Simulation summary

| compound | symmetry | system | method | remark | result |
|---|---|---|---|---|---|
| K4OBr2 | I4/mmm | - | AFQMC on cohesion (against r2SCAN+rVV10) | - | cohesive energy correction ΔE_coh from AFQMC -0.07 eV atom⁻¹ |
| rhombohedral Gd2UO5 | #166 | - | r2SCAN meta-GGA | - | calculated lowest direct bandgap 0.55 eV |
| cubic MgZrF6 | #225 | - | the RPA on the volume (on PBEsol's orbitals) | - | RPA equilibrium volume 15.91 Å3/atom |
| Zr4As3 | I-43d | - | r2SCAN meta-GGA | - | formation energy from the elements -1.18 eV atom⁻¹ |
| CsTlAl2O4 | C2 | - | r2SCAN meta-GGA | - | calculated E_gap 2.77 eV |
| orthorhombic Cs3Na2Br5 | #65 | - | r2SCAN meta-GGA | - | magnetic moment per atom 0.00 Bohr magnetons per atom |
| tetragonal Li10Sm2Zn3 | #139 | - | r2SCAN meta-GGA | 4f moments left out | magnetic moment per atom 0.00 Bohr magnetons per atom |
| potassium red bronze (KMo3O9) | - | - | r2SCAN+rVV10 | - | shear modulus μ 38 GPa; tensile modulus 94 GPa |
| hexagonal HfIrPt | #194 | - | DFT (PBE) | - | D_calc 18.52 g/cm³; E_coh 7.28 eV atom⁻¹; density of states at the Fermi level 0.65 per eV per atom |
| trigonal WIrB6 | #156 | NM calculation | r2SCAN meta-GGA | - | formation energy from the elements -0.14 eV atom⁻¹ |
| orthorhombic LuBi3O4Se2 | #38 | - | HSE06+D3 | - | calculated E_gap 2.25 eV |
| tetragonal BaMn2Cu2Sb3 | #99 | - | r2SCAN meta-GGA | - | formation energy from the elements -0.37 eV atom⁻¹ |
| trigonal Na3AuV2O4 | #164 | - | DFT (PBE) | - | volume 12.3 Å3/atom |
| AuBr | Cmcm | gap: HSE06, wavelength: 589, thickness: 500 | r2SCAN+D4 | - | calculated Kane energy at the minimum direct band gap 1.06 eV |
| tetragonal Ni5Be3Bi2 | #129 | - | r2SCAN+rVV10 | - | D_calc 8.95 g/cm³; decomposition energy ΔE_d (compound minus competing phases) 48 meV/atom; E_coh 4.36 eV atom⁻¹; density of states at the Fermi level 0.31 per eV per atom |
| CuHg2GaO4 | P2/m | - | r2SCAN meta-GGA | - | D_calc 8.36 g/cm³; E_coh 3.13 eV atom⁻¹; density of states at the Fermi level 0.051 per eV per atom |